PET-MAD-S 1.6 (machine-learned potential) run on RuSi2 (space group Fm-3m) (remark: doubtful: the cell is unstable against strain in DFT) finished: stiffness matrix element C11 = 137.1 GPa, stiffness matrix element C12 = 142.2 GPa, stiffness matrix element C44 = -32.80 GPa